Calculated properties

With r2SCAN meta-GGA, we obtain for GaMn2AgTe4 (space group I-42m) (keeping the AgZn2GaTe4 lattice) a calculated electronic band gap of 0.2 eV.

Calculations on ordered YSc0.5In0.5N2 (space group Cmmm) (at 5 GPa) with DD-RSH-CAM yield a calculated electronic band gap of 1.9 eV.

With HSE06 hybrid DFT, we obtain for Ga3Mg2 (space group R-3m) a calculated electronic band gap of 0.0 eV.

Calculations on Sc3YO8 (space group Cm) ((010) in-plane biaxial strain of +1.6%, no out-of-plane cell relaxation) with HSE06 hybrid DFT yield a calculated electronic band gap of 5.2 eV.